| Compound | Symmetry | Functional | Remark | ΔH_mix relative to CaTlInBr4 (Cm) and CaTlInCl4 (Cm) [meV atom⁻¹] |
|---|---|---|---|---|
| CaTlInBr3Cl | Cm | LDA | doubtful: it includes the strain energy of another functional's geometry | 7.265 |